Calculated properties

Compound  Space group  Functional  Result
magnesium indium gallium selenide MgInGaSe4  I-4  r2SCAN+rVV10  calculated band gap 2.06 eV
FeUO4 (iron uranate)  Pca21  r2SCAN+U  hole mass (along a) 10 m_e; hole mass (along c) 12 m_e
Zr6C2ON3  C2/m  r²SCAN  wavelength (dip in reflectance) 400 nm; reflectance (dip in reflectance) 14 %
MgNi4P2  P42/mnm  r²SCAN  quadrupole coupling size (Ni) 8.75 MHz; highest NQR line (Ni) 4.38 MHz; field gradient Vzz (P) 2.50 ×10²¹ V/m²; field gradient's asymmetry (P) 0.19
TaMoZn4 intermetallic  F-43m  r²SCAN  unscreened plasma energy of free electrons 3.46 eV; lowest plasmon 17.08 eV; sunlight absorbed by an opaque piece 46 %; daylight through a 10 nm film 19 %; mean interband ε2 from 800 to 2500 nm 29
La2Au4Ge3Bi  P-4m2  r²SCAN  mean Bader charge (La) 1.66 e; mean Bader charge (Au) -0.87 e; mean Bader charge (Ge) 0.00 e; mean Bader charge (Bi) 0.17 e
ZrPdZnAl intermetallic  F-43m  r²SCAN  reflectance (450 nm) 45 %; reflectance (550 nm) 42 %; reflectance (633 nm) 51 %; reflectance (650 nm) 54 %
titanium nickel arsenide Ti2NiAs  P21/m  r²SCAN  states at the Fermi level 0.67 per eV per atom